Simulation summary

DFT-r2SCAN run on PbZr2C MAX phase, (10-12) face finished: work function = 3.30 eV
DFT-r2SCAN run on orthorhombic Al2CoHf (Cmcm), (1 1 2) face, no spin finished: work function = 4.42 eV
DFT (LDA) run on orthorhombic CuHf2Ge4 (Cmcm), (1 5 1) face finished: work function = 4.60 eV
DFT-r2SCAN run on orthorhombic Ga3Fe3Tc2 (Immm), (1 1 4) face finished: work function = 4.62 eV
r²SCAN+rVV10 run on tetragonal Pd3AgS4 (P4_2/m), (1 0 0) face finished: work function = 5.20 eV
DFT-r2SCAN run on cubic GaTcRu2 (Fm-3m), (1 1 0) face finished: work function = 4.74 eV
DFT-r2SCAN run on hexagonal TiSm3Sb5 (P6_3/mcm), (10-10) face finished: work function = 3.60 eV
r²SCAN+rVV10 run on monoclinic Sc3Te2S2 (C2/m), (0 0 1) face finished: work function = 4.48 eV